First-principles data

| Compound | Case | Method | Remark | Thermodynamically stable charge state [e] |
|---|---|---|---|---|
| Pb interstitial in a-InGaZnO4 | E_F halfway between the valence and conduction band edges | DD-PBE0 on r²SCAN geometries | not checked against measurements; a learned potential made the glass | 2 |
| one Mg atom dissolved in the fluorosilicate dielectric (SiOF) with 7% F | E_F halfway between the valence and conduction band edges | r²SCAN+rVV10 on r²SCAN geometries | not checked against measurements; the glass is a bond-switching model | 2 |
| K interstitial in a-Nb2O5 | E_F halfway between the valence and conduction band edges | PBEsol on r²SCAN geometries | not checked against measurements; a learned potential made the glass | 1 |
| single Al atom inserted into the a-Si:H network at 10 at.% H | E_F halfway between the valence and conduction band edges | DD-PBE0 on r²SCAN geometries | not checked against measurements; a learned potential made the glass; the cell was lower at charge 0, which isn't counted | 1 |